RuCoAl2 [No. 225] was studied in DFT-r2SCAN, where its density of states within about 0.2 eV of the Fermi energy equals 0.372 states/eV per atom and its ⟨v_F⟩ equals 6.168 10⁵ m/s.

CuO [P42/mnm] was studied in BLYP, where its density of states within about 0.2 eV of the Fermi energy equals 1.162 states/eV per atom.

Within DFT (LDA), Nb2VN3 [No. 164] (at 3 GPa) is found to have a density of states within about 0.2 eV of the Fermi energy of 0.593 states/eV per atom.

Within DFT-PBE, Ti2Ru3Al3 [No. 115] ((100)-plane biaxial strain: +1.6%) is found to have a density of states within about 0.2 eV of the Fermi energy of 0.520 states/eV per atom, an elastic strain energy of 2.657 meV per atom and an avg. in-plane stress (+ = tension) of 1.845 GPa.

GaAlNBi [No. 25] was studied in DFT-PBEsol, where its density of states within about 0.2 eV of the Fermi energy equals 0.338 states/eV per atom and its ⟨v_F⟩ equals 7.388 10⁵ m/s.

GeSi4C5 [Cm] (+1.5% biaxial strain in the (100) plane) was studied in DFT-PBEsol, where its density of states within about 0.2 eV of the Fermi energy equals 0.114 states/eV per atom, its elastic strain energy equals 3.408 meV per atom and its avg. in-plane stress (+ = tension) equals 2.947 GPa.

TiB [Pnma] was studied in optB88-vdW, where its density of states within about 0.2 eV of the Fermi energy equals 0.501 states/eV per atom.

Within DFT-PBEsol, PbZn2PBi [No. 99] (remark: doubtful) is found to have a density of states within about 0.2 eV of the Fermi energy of 0.422 states/eV per atom.

TaWTiN3 [No. 8] was studied in DFT-PBE (remark: doubtful), where its density of states within about 0.2 eV of the Fermi energy equals 0.093 states/eV per atom.

MoReSe4 [No. 8] was studied in rev-vdW-DF2, where its density of states within about 0.2 eV of the Fermi energy equals 0.433 states/eV per atom.

Within vdW-DF-C09, Nb2SSe2Te [No. 156] is found to have a density of states within about 0.2 eV of the Fermi energy of 1.065 states/eV per atom.

Pb2TiNbO6 [No. 123] was studied in BLYP, where its density of states within about 0.2 eV of the Fermi energy equals 0.272 states/eV per atom.

FeCo2NiB4 [No. 6] was studied in DFT-r2SCAN (remark: doubtful: the average over energy may be far from the value at the Fermi level itself, and can even change the other way), where its density of states within about 0.2 eV of the Fermi energy equals 0.180 states/eV per atom.

Si2CGe [P3m1] was studied in DFT-PBE, where its density of states within about 0.2 eV of the Fermi energy equals 0.179 states/eV per atom.

Pb3SiO [No. 221] (lattice fixed to that of Ba3SiO) was studied in DFT (LDA) (remark: doubtful), where its density of states within about 0.2 eV of the Fermi energy equals 0.345 states/eV per atom.

TiNiSi2 [P4/mmm] (+2% biaxial strain in the (001) plane, other dimensions held) was studied in LDA (VWN), where its density of states within about 0.2 eV of the Fermi energy equals 0.474 states/eV per atom and its ⟨v_F⟩ equals 4.261 10⁵ m/s.

RhPt [No. 123] ((110)-plane biaxial strain: -0.8%) was studied in DFT-PBEsol, where its density of states within about 0.2 eV of the Fermi energy equals 1.693 states/eV per atom, its elastic strain energy equals 2.240 meV per atom and its avg. in-plane stress (+ = tension) equals -3.307 GPa.

Au4N3Br3 [No. 5] was studied in DFT-PBE (remark: doubtful), where its density of states within about 0.2 eV of the Fermi energy equals 0.194 states/eV per atom.

Within DFT-PBEsol, NbSi3C2Ge2 [No. 156] is found to have a density of states within about 0.2 eV of the Fermi energy of 0.275 states/eV per atom.

SrPb3 [No. 221] was studied in DFT (LDA), where its density of states within about 0.2 eV of the Fermi energy equals 0.313 states/eV per atom.

Within DFT-r2SCAN, ilmenite-type silver bismuthate ((0001)-plane biaxial strain: -2.4%) (remark: doubtful) is found to have a density of states within about 0.2 eV of the Fermi energy of 0.167 states/eV per atom.

Within DFT-r2SCAN, LiAu2 [No. 164] is found to have a density of states within about 0.2 eV of the Fermi energy of 0.248 states/eV per atom and a ⟨v_F⟩ of 12.38 10⁵ m/s.

Within PW91, bismuth oxytelluride [No. 139] is found to have a density of states within about 0.2 eV of the Fermi energy of 0.038 states/eV per atom.

In2PSb [No. 156] was studied in DFT-PBE (remark: doubtful), where its density of states within about 0.2 eV of the Fermi energy equals 0.048 states/eV per atom.